According to vdW-DF-C09, the silver lead oxide Ag₅Pb₂O₆ (P3̄1m) (uniaxial strain ∥ [0001]: -3.6%, transverse dimensions constant) has an electronic DOS in a window of about ±0.4 eV centered on the Fermi energy of 0.117 states/eV per atom, a strain energy E_s of 12.51 meV per atom and a uniaxial normal stress (compression negative) of -7.485 GPa.